First-principles data

According to r2SCAN+rVV10, WF6 adsorbed on bare wurtzite-phase ZnO(10-10) (associative (non-dissociative) adsorption at 0.75 nm⁻²) (remark: a bond of the surface opens) has a shortest bond from adsorbate F to surface Zn of 2.08 Å, a shortest bond from adsorbate W to surface O of 1.83 Å and a largest change in W-F bond length on adsorption of 0.201 Å.

According to r2SCAN, an O vacancy near the interface of amorphous Al2O3 on amorphous InGa3Zn2O8 (3.0 Å into the amorphous Al2O3 from interface 1, at a site bonded to 3 Al) (remark: one site in one model; one charge is only metastable; a nearby site is lower; a lower state of another sort isn't counted; a lower structure may be missing; the same calculation in HSE06 missed its lab check) has a transition level above valence band of amorphous InGa3Zn2O8 (+2/+1) of 2.15 eV and a transition level above valence band of amorphous InGa3Zn2O8 (+2/0) of 2.02 eV.